Computed values

α-cristobalite SiO2(101) terminated by 4.9 non-geminal single silanol groups per nm², reaction O-ZrCl3* + H2O + H2O → O-ZrCl2(OH)* + HCl + H2O (co-reactant's ligand exchange; following O-H* + ZrCl4 → O-ZrCl3* + HCl; the grafted Zr is bonded to one O and one OH of the surface), in-plane supercell area 1.63 nm² by r2SCAN+rVV10 => lower limit of the transition-state imaginary frequency 43 1/cm